{"compound": "beta-gallium oxide", "system": "nearest-neighbor Hf_{Ga}–Li_{Ga} pair, charge 0, spin 1/2, on the Ga site with 6 O at a mean 2.00 Å and the Ga site with 6 O at a mean 2.00 Å, about C1 symmetry, nucleus: Li with 6 O at 1.98 to 2.15 Å, part of the defect, 2.13 Å from the atom with the most spin", "method": "HSE", "principal ⁷Li hyperfine value (smallest in size) [MHz]": 3.54, "principal ⁷Li hyperfine value (middle in size) [MHz]": -3.89, "principal ⁷Li hyperfine value (largest in size) [MHz]": -4.47}
{"compound": "AlN (aluminum nitride)", "system": "nearest-neighbor Ga_{Al}–Li_{Al} pair, charge +1, spin 3/2, about Cs symmetry, nucleus: Li with 4 N at 2.01 to 2.10 Å, part of the defect, 2.09 Å from the atom with the most spin", "method": "HSE", "principal ⁷Li hyperfine value (smallest in size) [MHz]": -2.29, "principal ⁷Li hyperfine value (middle in size) [MHz]": -2.30, "principal ⁷Li hyperfine value (largest in size) [MHz]": -5.52}
{"compound": "InGaZnO4 (IGZO)", "space_group": "P2/m, monoclinic", "system": "nearest-neighbor Li_{Zn}–Mg_{Zn} pair, Ga and Zn ordered in rows, charge 0, spin 1/2, about C1 symmetry, nucleus: Li with 4 O at 1.94 to 2.03 Å, part of the defect, 2.03 Å from the atom with the most spin", "method": "HSE", "principal ⁷Li hyperfine value (smallest in size) [MHz]": 2.12, "principal ⁷Li hyperfine value (middle in size) [MHz]": -4.97, "principal ⁷Li hyperfine value (largest in size) [MHz]": -5.96}
{"compound": "MgO", "space_group": "Fm-3m", "system": "Li on Mg's site next to Li on Mg's site, charge -1, spin 1/2, about C2v symmetry, nucleus: Li with 5 O at 2.02 to 2.19 Å, part of the defect, 2.33 Å from the atom with the most spin, mean of 2 alike", "method": "HSE", "remark": "HSE06, which gave the structure, may spread the hole too far", "principal ⁷Li hyperfine value (smallest in size) [MHz]": 0.08, "principal ⁷Li hyperfine value (middle in size) [MHz]": -5.14, "principal ⁷Li hyperfine value (largest in size) [MHz]": -5.61}